{"formula": "amorphous indium gallium oxide with an atomic In:Ga ratio of 3:1", "case": "O atom (bonded to 1 In and 2 Ga at 1.82 to 2.25 Å), sample 2, generated by quenching, no defect introduced", "xc": "HSE06 on r2SCAN geometries", "remark": "such values missed their lab check; a learned potential made the glass", "quadrupole coupling C_Q of ¹⁷O [MHz]": 5.50}